crystal, symmetry, case, theory, remark, result
amorphous SiO2 with 4.1 OH per nm², -, "band of the bend of OH bonded to Si (mixed with the Si-O stretch of OH bonded to Si; motion of the slab's own bonds; the lower in wavenumber of 2 such; one mode per cell) at the reacting site before the step O-H* + Si2Cl6 → O-Si(SiCl3)Cl2* + HCl (SiCl3 = trichlorosilyl), 1.5 nm² cell", r2SCAN+rVV10, "such values missed their lab check in r2SCAN+rVV10; one small patch, and a learned potential made the glass; less sure, as it couples to atoms that were held", ω_harm 830 cm⁻¹
Si(001)-(2×1) slab with the remaining surface sites passivated by hydrogen, -, "band of the symmetric Si-H stretch of SiH2 bonded to Cl and Si (one mode per cell) at the reacting site after the step SiH2Cl2(g) → SiH2Cl* + Cl* (at the two atoms of one dimer (bare Si and bare Si)), 2.4 nm² cell", rev-vdW-DF2, the product may have lower forms, ω_harm 2129 cm⁻¹
monoclinic hafnium oxide, -, "substitutional N on the O site adjacent to substitutional Si on the Hf site, charge -1, at a 4-fold site of O, C1 symmetry, local vibrational mode: the 2nd highest of 2", RPBE at r2SCAN's lattice, "its lab check passed, but had no case like this; may lie within the host's longitudinal optical band", harmonic vibrational wavenumber 819 cm⁻¹
alpha-Al2O3, R-3c, "interstitial H, charge +1, C1 symmetry, local vibrational mode: the 2nd highest of 3, a bend or wag of H across its bond to O", DFT-r2SCAN, -, harmonic vibrational wavenumber 1295 cm⁻¹; harmonic frequency with the defect's H replaced by D 949 cm⁻¹
β-Si3N4(0001) with 6.0 NH2 and 6.0 NH per nm², -, "band of the symmetric N-C stretch of CH3 bonded to N (mixed with the rock of CH3 bonded to N; one mode per cell) at the reacting site after the step N-H* + SiMe2(NMe2)2 → N-SiMe2(NMe2)* + HNMe2, 1.5 nm² cell", r2SCAN+rVV10, such values missed their lab check in r2SCAN+rVV10; the product may have lower forms, ω_harm 991 cm⁻¹; harmonic wavenumber with deuterium substituted for hydrogen 841 cm⁻¹